DFT results

1. Cu2PdSiSe4 [I-42m]: HSE06 calculated band gap 0.00 eV